Calculated properties

## ZrB2 (P6/mmm), shear displacement of 1/3[2-1-10] across the (01-11) slip plane, interplanar spacing 1.45 Å at the slip plane
r2SCAN results
remark: not checked against measurements
unstable stacking fault energy γ_usf with relaxation only normal to the slip plane: 4112 mJ/m²
position of the unstable stacking fault as a fraction of the slip vector (normal relaxation only): 0.5
theoretical shear strength from the maximum slope of the γ-surface slip path, with relaxation only perpendicular to the slip plane: 45.29 GPa

## isolated neutral Co–Zr atom pair, lowest-energy electronic solution found, vs. two non-interacting atoms
scalar-relativistic MP2 results
remark: not checked against measurements
V(r = 0.35 Å): 4754.2 eV
V(r = 0.4 Å): 3311.4 eV
V(r = 0.45 Å): 2369.9 eV
V(r = 0.5 Å): 1727.3 eV
V(r = 0.6 Å): 971.6 eV
V(r = 0.7 Å): 529.4 eV

## clean TiN(100) versus amorphous Al2O3 with a surface OH density of 7.2 per nm², initial uptake of bis(tert-butylimido)bis(dimethylamido)molybdenum after the inhibitor aniline (100 Pa; a layer with a one-molecule gap in each cell wherever it stays), p_precursor = 10 Pa
transition-state theory on rev-vdW-DF2//r2SCAN+rVV10 (no better than guessing on published processes) results
remark: this method missed its lab check on sticking probabilities; first steps on ideal surfaces, not a film's selectivity; one patch of a glass that a learned potential made; the slab has a lower form; this approach missed its lab check on selectivity; uptake on TiN(100) is rough
log10(rate on TiN(100) / rate on Al2O3) at 150 °C: -27.8

## Si(001)-(2×1):Cl with a single Ge atom directly beneath the reaction site, reaction H(g) + Cl* → HCl(g) (abstraction by a radical) at a surface Si atom, 2.36 nm² surface cell
HSE06-D3(BJ)//r2SCAN+rVV10 results
remark: r2SCAN+rVV10 missed its lab check on barriers
ΔE‡ (from the adsorbed state): 0.36 eV
relative energy of the transition state (zero = separated reactants): 0.35 eV
Eb,rev referenced to the adsorbed products: 0.89 eV
Ea,overall incl. desorption (largest energy increase from any state to a later one): 0.36 eV

## zincite (ZnO), defect pair of N substituting for O and an O vacancy defect, lowest-energy configuration for each charge state
HSE06 results
remark: not checked against measurements
ΔE_form at ε_vol = -1.5% (hydrostatic), q = +1, EF at VBM: 169 meV
ΔE_form at ε_vol = +1.5% (hydrostatic), q = +1, EF at VBM: -173 meV
E_form(ε_biax = -2%) − E_form(ε_biax = 0), (001) plane, q = +1, EF = EV: 276 meV
E_form(ε_biax = +2%) − E_form(ε_biax = 0), (001) plane, q = +1, EF = EV: -341 meV
change in defect formation energy at -1% strain under uniaxial stress along [100] for charge state +1, most favorable orientation, Fermi level at the VBM: 52 meV
change in defect formation energy at +1% strain under uniaxial stress along [100] for charge state +1, most favorable orientation, Fermi level at the VBM: -33 meV

## gas-phase dissociative ionization e⁻ + SnCl4(OMe2) → SnCl4⁺ + Me2O + 2 e⁻
PBE0-D3(BJ)//ωB97X-D3(BJ) results
remark: not checked against measurements
Eth (thermochemical, 0 K): 11.40 eV

## monoclinic Ga2O3, defect pair of Si substituting for Ga and a Ga vacancy defect, charge -1, spin 1/2, on the Ga site with 4 O at a mean 1.84 Å and the Ga site with 4 O at a mean 1.84 Å, about Cs symmetry, nucleus: Ga with 6 O at 1.91 to 2.05 Å, 2.05 Å from the atom with the most spin, mean of 2 alike
DD-PBE0 on HSE06 geometries results
remark: this charge is never the stable one
⁶⁹Ga quadrupolar coupling constant CQ: 11.2 MHz
net spin within the atom's Voronoi cell: -0.005 electrons

## homogeneous gas reaction in which NiCl2 oxidatively adds H2O to afford NiH(OH)Cl2
transition-state theory with Eckart tunneling on ωB97M-V//ωB97X-D3(BJ) results
remark: this method missed its lab check on rates; needs a change of spin, so may be far slower; may be far slower at low pressure; a path in another spin may be far faster
log10 reaction probability per collision (100 °C, triplet channel, high-pressure limit): -46.1
log10 reaction probability per collision (200 °C, triplet channel, high-pressure limit): -36.8
log10 reaction probability per collision (300 °C, triplet channel, high-pressure limit): -30.7
log10 reaction probability per collision (400 °C, triplet channel, high-pressure limit): -26.4

## Ca and Si co-doped wurtzite GaN (8.33% and 8.33% of cation sites, respectively), (0001) film, in-plane biaxial strain -2%, a single quasi-random Ga40Ca4Si4N48 configuration
r2SCAN+rVV10 results
mass density: 5.747 g/cc
effective polar phonon frequency for E ⊥ c: 563 cm⁻¹
effective IR-active phonon frequency for E ∥ c: 534 cm⁻¹

## bare Mo(110), reaction MoO2(acac)2 → C10H13MoO6* + H* (by C-H scission; MoO2(acac)2 = bis(acetylacetonato)dioxomolybdenum) at a full inhibitor layer of bis(dimethylamino)dimethylsilane (bound by SiMe2(NMe2)2 → SiC6H17N2* + ½ H2; 2.0 per nm²), less one molecule per cell,, 1.54 nm² cell
rev-vdW-DF2//r2SCAN+rVV10 results
remark: not checked against measurements
ΔETS (vs. separated reactants): -4.37 eV
barrier height measured from the adsorbed state: 0.67 eV
ETS(inhibited) − ETS(uninhibited), each at its best site: 1.46 eV
final-state energy with products adsorbed, relative to reactants at infinite separation: -5.12 eV

## a free-standing (001) film of 6 cation layers cut from polar orthorhombic (Pca21) HfO2, polar axis c, 1×2 cell, with 2 × (OH⁻ added on the positive face and H⁺ added on the negative face), doped with 1 Si for Hf per 52 Å² cell, dopants in the outermost cation layer at the polarization's negative face
one-shot HSE06 on r2SCAN+rVV10 orbitals and geometries results
remark: not checked against measurements; includes a lasting rearrangement of the host; sensitive to the arrangement of H; the k-mesh can miss a band edge
ionization potential of the positively poled surface: 7.59 eV
ionization energy of the negative polar surface: 8.00 eV
electron affinity (positive polarization face): 1.99 eV
electron affinity (negative polarization face): 2.39 eV
theoretical energy gap (counting any surface states): 5.6 eV

## F-loss channel forming PHF⁻ in DEA to gaseous PHF2
ωB97M-V//ωB97X-D3(BJ) results
remark: not checked against measurements
Eth (thermochemical, 0 K): 4.20 eV

## P substituting for one Ti atom at a depth of 1.8 Å in Si-terminated C54 TiSi2(111), lattice parameters a < b < c, P moves off the lattice site on relaxation
r2SCAN+rVV10 on rescaled rev-vdW-DF2 geometries results
remark: the same calculation in rev-vdW-DF2 missed its lab check on pure metals; the clean surface is partly reconstructed; metastable, as the impurity lies lower away from the site
ΔE_sub (P from PH3(g) − 3/2 H2(g), Ti to Ti(s)): 3.32 eV
segregation energy ΔE_seg referenced to a like site 4.7 Å beneath the surface (negative values favour this site): -0.89 eV

## amorphous HfO2 with 6.7 F/nm², reaction Hf* + F* + H2(g) → HfH* + HF(g) at a top Hf atom (originally bonded to 5 F and 1 O), 1.19 nm² surface cell
r2SCAN+rVV10 results
remark: not checked against measurements; one patch of a glass that a learned potential made; the surface is metastable, as it has a lower form
reaction energy of the ligand's uptake: 2.15 eV

## gas-phase reaction SiI3OCH(CH2N(CH3)2)(CH3) → CH3N(CH3)CH2CHCH2 + SiI3OH
RPBE//PBE0-D3(BJ) results
remark: the same calculation in ωB97M-V missed its lab check on main-group barriers
transition-state enthalpy relative to reactants at 298 K, one step: 170.4 kJ/mol

## ordered Ga0.125Al0.875N (Cm), Zn substituting for Ga, alloy with ordered site occupancies
r2SCAN results
shortest Zn–N bond length, q = 0: 1.97 Å
Zn off-site displacement, q = 0: 0.09 Å
shortest Zn–N bond length, q = -1: 2.02 Å
Zn off-site displacement, q = -1: 0.02 Å

## the gas-phase dissociative ionization e⁻ + AlH2(NHtBu) → AlH2⁺ + NHtBu + 2 e⁻
B2GP-PLYP-D3(BJ)//ωB97X-D3(BJ) results
remark: not checked against measurements
Eth (thermochemical, 0 K): 11.43 eV

## amorphous InGaZnO_x (In/Ga/Zn molar ratio 2/1/2), O atom (bonded to 2 In, 1 Ga and 1 Zn; 2.57 Å from the defect) at interstitial H (charge -1; as H on metal; nearest metals Zn at 1.6 Å, Ga at 1.8 Å, In at 3.0 Å, Zn at 3.5 Å and In at 3.5 Å)
HSE06 on r2SCAN geometries results
remark: such values missed their lab check; a learned potential made the glass; usually not the lowest form at this charge; includes a lasting rearrangement of the glass
oxygen-17 quadrupolar coupling C_Q: 2.78 MHz

## gas-phase reaction GeF4(thf) → GeF4 + THF, thf: tetrahydrofuran
a collision-limit estimate on r2SCAN-D4//PBE0-D3(BJ) results
remark: not checked against measurements
upper limit of log10 k∞ (k∞ in s⁻¹) at 200 °C: 11.3
upper limit of log10 k∞ (k∞ in s⁻¹) at 300 °C: 12.4

## a Si dangling bond (backed by one Ge, one O and one Si) near the interface of HfO2/SiO2 on Si0.75Ge0.25(001) strained to Si, 0.6 Å into the Si0.75Ge0.25 from interface 1, the upper (001) face of Si0.75Ge0.25 against SiO2, total charge 0, reaction: Si-H + H2O → Si-OH + H2
r2SCAN results
remark: one path at one site in one model; the products have a lower arrangement; only H's modes are counted, with one too many at the saddle; not checked against measurements
ZPE correction to the forward barrier (H): -0.007 eV
zero-point vibrational energy (ZPVE) correction to the forward barrier height, deuterium case: -0.005 eV
ZPE(transition state) − ZPE(final state) for hydrogen: 0.115 eV
ΔZPE of the reverse barrier with deuterium: 0.081 eV
change in reaction energy due to zero-point energy, for hydrogen: -0.122 eV
zero-point energy correction to the reaction energy, with deuterium: -0.086 eV

## WCl5 on the bare TiN(100) surface, coverage 0.86 × 10¹⁴ cm⁻², molecular state
r2SCAN+rVV10 results
Q_Bader(adsorbate), net: -1.29 e
Δφ upon adsorption: 2.15 eV
magnitude of the net Hirshfeld spin moment on the adsorbate: 1.33 μ_B

## a free-standing (-111) film of 6 cation layers cut from monoclinic (P21/c) HfO2, bare, doped with 1 Ce for Hf per 44 Å² cell, dopants in the second cation layer
PBEsol on r2SCAN+rVV10 geometries results
remark: not checked against measurements
solution energy (taking up fluorite CeO2 and giving off monoclinic HfO2): 0.891 eV per Ce
change in E_vac(dopant side) − E_vac(far side) due to doping: 0.00 eV

## a-Si3N4 with an areal density of 4.3 per nm² for NH2 and 4.3 per nm² for NH, reaction NH2* + FC6H4NH2 → C6H5FN* + NH3, 1.16 nm² supercell
HSE06-D3(BJ)//r2SCAN+rVV10 results
remark: not checked against measurements; its edge-sharing tetrahedra may be unusually reactive; one patch of a glass that a learned potential made; the slab has a lower form
final-state energy with products adsorbed, relative to reactants at infinite separation: -0.86 eV
reaction energy from the separated reactants to the separated products: -0.34 eV
ΔE_des (gaseous product): 0.52 eV

## wurtzite GaN with Si on 18.8% of the cation sites and compensating vacancies on 6.25% of the cation sites, stress-free, one quasi-random Ga36Si9N48 cell
r2SCAN results
remark: the same calculation in r2SCAN+rVV10 missed its lab check
ε∞,⊥: 5.04
ε∞ parallel to c: 5.18